Calculated properties

## amorphous InGaZnO4 with a low mass density of 4.75 g cm⁻³, Ga atom (bonded to 4 O; 3.64 Å from the defect) at an O vacancy (charge 0; the missing O was bonded to 1 In and 2 Ga; nearest metals In at 1.6 Å, Ga at 1.6 Å, Ga at 2.5 Å, Ga at 3.3 Å and Ga at 3.6 Å)
HSE06 on r²SCAN geometries results
remark: such values missed their lab check; a learned potential made the glass; includes a lasting rearrangement of the glass
⁷¹Ga quadrupolar coupling constant C_Q: -16.2 MHz